Ga$_2$SeS in R3m by LDA -> harmonic average of the effective mass of holes over crystal directions 0.272 m0
BeCd3S2Se2 in R3m by OFR2 -> harmonic average of the effective mass of holes over crystal directions 0.330 m0